Computed values

We ran LDA on Ag2BaSiSe4 [I-42m, tetragonal] ((001) biaxial strain, ε∥ = +1.5%, ε⊥ = 0) and found that its energy relative to the unstrained structure is 5.115 meV/atom and its average in-plane stress (tensile positive) is 2.194 GPa.

When tin silicide (Sn2Si3) [Imm2, orthorhombic] is calculated with LDA, the calculated bandgap energy is 0.00 eV.

When Zr4Ta4Ag3Au [I4mm] is calculated with rVV10 (remark: doubtful: it includes the strain energy of another functional's geometry), the excess enthalpy over a mechanical mixture of P4/nmm ZrTaAg and P4/nmm ZrTaAu is -3.532 meV/atom.

We ran HSE06 on Ba2SrRuO6 [I4/m] (-0.5% biaxial strain in the (001) plane) (remark: not the ground state) and found that its magnetic moment per atom is 0.20 Bohr magnetons per atom.

When Ca4H7F [P-43m, cubic] is calculated with MS2, the electron effective mass is 0.63 mₑ.

When zirconium selenide (ZrSe5) [Cmcm, orthorhombic] is calculated with PET-OMAD-S+D3(BJ) (machine-learned potential), the bulk modulus is 38 GPa.

When LaAl intermetallic [Pm-3m, cubic] is calculated with r²SCAN, the volume is 27.6 Å^3/atom.

We ran SevenNet-0+D3(BJ) (machine-learned potential) on YSeCl [F-43m, cubic] and found that its lowest zone-center optical phonon frequency (negative if imaginary) is 142.0 1/cm.

When AlAu intermetallic [P-3m1, trigonal] (4:4 superlattice) is calculated with r²SCAN, the electron-phonon resistivity at 300 K is 9.1 μΩ-cm. In the lab, AlAu (monoclinic B31, P21/m) shows a resistivity of 12.4 μΩ cm.

We ran PET-OMat-S (machine-learned potential) on Ta2W2Ir intermetallic [I4/mmm, tetragonal] and found that its arithmetic mean of the Voigt and Reuss shear moduli is 74.24 GPa, its E_VRH is 203.3 GPa, its second-order elastic constant C11 is 325.7 GPa, its second-order elastic constant C12 is 250.8 GPa, its second-order elastic constant C13 is 205.1 GPa and its second-order elastic constant C33 is 357.0 GPa.

When Ca2ZrSnN4 [P2/m] is calculated with PBEsol, the bulk modulus is 160 GPa.

We ran LDA on strontium lanthanum copper phosphide (SrLaCu2P2) [P-3m1, trigonal] (at the lattice parameters of SrLaPt2P2) and found that its D(E) averaged from about 0.2 eV below to about 0.2 eV above EF is 0.362 states/eV per atom.